First-principles data

Task: estimate the LAK on r²SCAN geometries result for an H atom (neighbours Ga at 1.62 Å (which has 4 O), In at 2.07 Å (6 O); nearest O at 2.35 and 2.58 Å) at an O vacancy with one H 3.4 Å away (charge 0; as H on metal; the missing O was bonded to 2 In and 2 Ga; the metals nearest to the vacant site are In at 2.2 Å, In at 2.3 Å, Zn at 2.4 Å, In at 2.7 Å and Ga at 3.2 Å) in amorphous In-Ga-Zn oxide (In:Ga:Zn = 2:3:1) (remark: not checked against measurements; a learned potential made the glass; this form is never the stable one in HSE06).
Answer: isotropic ¹H hyperfine coupling 4.4 MHz, principal ¹H hyperfine value (smallest in size) 3.5 MHz, principal ¹H hyperfine value (middle in size) 3.9 MHz and principal ¹H hyperfine value (largest in size) 5.7 MHz

Task: estimate the HSE06 on r²SCAN geometries result for an H atom (neighbours Zn at 1.62 Å (which has 3 O), Zn at 1.81 Å (4 O), Zn at 1.90 Å (4 O); nearest O at 2.30 and 2.56 Å) at an O vacancy with one H 4.0 Å away (charge 0; as H on metal; the missing O was bonded to 4 Zn; the metals nearest to the vacant site are Zn at 1.7 Å, Zn at 1.9 Å, Zn at 2.0 Å, In at 2.5 Å and Zn at 3.2 Å) in amorphous oxide with a metal composition of In:Ga:Zn = 5:1:6 (remark: not checked against measurements; a learned potential made the glass; it may ionize in a larger cell; this form is never the stable one in HSE06).
Answer: isotropic ¹H hyperfine coupling 18 MHz, principal ¹H hyperfine value (smallest in size) 16.9 MHz, principal ¹H hyperfine value (middle in size) 17.6 MHz and principal ¹H hyperfine value (largest in size) 19.4 MHz

Task: estimate the HSE06 on r²SCAN geometries result for an H atom (neighbours Zn at 1.74 Å (which has 3 O), Zn at 1.80 Å (3 O), Ga at 2.15 Å (3 O); nearest O at 2.55 and 2.60 Å) at an O vacancy holding one H (charge 0; as H on metal; the missing O was bonded to 1 Ga and 2 Zn; nearest metals Ga at 1.6 Å, Zn at 1.9 Å, Zn at 1.9 Å, Zn at 2.9 Å and Ga at 3.2 Å) in amorphous Ga-Zn oxide (Ga:Zn = 1:5) (remark: not checked against measurements; a learned potential made the glass; it may ionize in a larger cell; this form is never the stable one in HSE06).
Answer: isotropic ¹H hyperfine coupling 204 MHz, principal ¹H hyperfine value (smallest in size) 199 MHz, principal ¹H hyperfine value (middle in size) 200 MHz and principal ¹H hyperfine value (largest in size) 214 MHz